DFT results

We ran r2SCAN meta-GGA on zircon-type ScPO4 (I4_1/amd) and found that its magnetic moment per atom is 0.00 μ_B/atom.
When magnesium iridium beryllium boride (Mg2Ir5BeB2) (P4/mbm) is calculated with r2SCAN meta-GGA, the magnetic moment per atom is 0.00 μ_B/atom.
When Hf3Co2Zn3 (Cmcm) is calculated with r2SCAN meta-GGA, the magnetic moment per atom is 0.00 μ_B/atom.
When titanium carbide (Ti2C) (Pnma) is calculated with r2SCAN meta-GGA, the magnetic moment per atom is 0.00 μ_B/atom.
We ran r2SCAN meta-GGA on cobalt rhodium silicide (Co4Rh4Si) (I4/mmm) and found that its magnetic moment per atom is 1.21 μ_B/atom.
We ran r²SCAN+rVV10 on phoenicochroite (CrPb2O5) and found that its magnetic moment per atom is 0.00 μ_B/atom.
When AsTeSe2 (P1) is calculated with r²SCAN+D4, the magnetic moment per atom is 0.00 μ_B/atom.
When BaAs2P (C2/m) is calculated with r2SCAN meta-GGA, the magnetic moment per atom is 0.00 μ_B/atom.
We ran r²SCAN+rVV10 on CuBiOTe (P4/nmm) and found that its magnetic moment per atom is 0.00 μ_B/atom.
When Sc3Ni2In4 intermetallic (P-6) is calculated with r2SCAN meta-GGA, the magnetic moment per atom is 0.00 μ_B/atom.
We ran r2SCAN meta-GGA on Sc2CoCuSn2 intermetallic (Pmc2_1) and found that its magnetic moment per atom is 0.00 μ_B/atom.
We ran r2SCAN meta-GGA on AuZnAl (F-43m) and found that its magnetic moment per atom is 0.00 μ_B/atom.
We ran r²SCAN+rVV10 on strontium copper oxide (Sr2Cu3O5) (Cmmm) and found that its magnetic moment per atom is 0.00 μ_B/atom.
When Cs2ZrO3 (Cmcm) is calculated with r2SCAN meta-GGA, the magnetic moment per atom is 0.00 μ_B/atom.
We ran r2SCAN meta-GGA on zinc indium tin oxide (ZnIn2SnO6) (Ibca) and found that its magnetic moment per atom is 0.00 μ_B/atom.
When In5P3S3 (Cm) is calculated with r²SCAN+rVV10, the magnetic moment per atom is 0.00 μ_B/atom.
We ran r2SCAN meta-GGA on Fe3Ni12Zn intermetallic (P4/mmm) and found that its magnetic moment per atom is 1.07 μ_B/atom.
We ran r2SCAN meta-GGA on chromium titanium nitride (CrTiN2) (R-3m) and found that its magnetic moment per atom is 0.51 μ_B/atom.
When δ-HfN is calculated with r2SCAN meta-GGA, the magnetic moment per atom is 0.00 μ_B/atom.
When scandium hafnium nitride (Sc3Hf5N8) (R-3m) is calculated with r2SCAN meta-GGA, the magnetic moment per atom is 0.00 μ_B/atom.
When Zr2IrZn (Fm-3m) is calculated with GGA-PBEsol, the magnetic moment per atom is 0.00 μ_B/atom.
When Fe5Co3 intermetallic (Im-3m) is calculated with r2SCAN meta-GGA, the magnetic moment per atom is 2.38 μ_B/atom.
We ran r2SCAN meta-GGA on MnFeGa (P63/mmc) and found that its magnetic moment per atom is 2.00 μ_B/atom.
When calcium gallium oxide (CaGa4O7) (C2/c) is calculated with r2SCAN meta-GGA, the magnetic moment per atom is 0.00 μ_B/atom.
We ran r2SCAN meta-GGA on 2H-AlAgO2 and found that its magnetic moment per atom is 0.00 μ_B/atom.
When ZrFe6Ge6 (P6/mmm) is calculated with r2SCAN meta-GGA, the magnetic moment per atom is 0.00 μ_B/atom.
We ran r2SCAN meta-GGA on Hf2Mn3Ni (R-3m) and found that its magnetic moment per atom is 1.29 μ_B/atom.
When zinc oxide (ZnO) (F-43m) is calculated with r²SCAN+rVV10, the magnetic moment per atom is 0.00 μ_B/atom. Measurements on ZnO (P63mc) find a saturation moment per atom of 0.0045 μB (298 K, defect-induced magnetism, 480 nm thick film, maximum versus thickness; bulk is diamagnetic, SQUID magnetometry).
When ZnCdGe2P4 (I-4) is calculated with r2SCAN meta-GGA, the magnetic moment per atom is 0.00 μ_B/atom.
When yttrium zirconium nitride (Y2ZrN3) (C2/m) is calculated with r2SCAN meta-GGA, the magnetic moment per atom is 0.00 μ_B/atom.
When GaAlN2 (P3m1) is calculated with r²SCAN+rVV10, the magnetic moment per atom is 0.00 μ_B/atom.
We ran r2SCAN meta-GGA on HfTiRu2 intermetallic (P4/mmm) and found that its magnetic moment per atom is 0.00 μ_B/atom.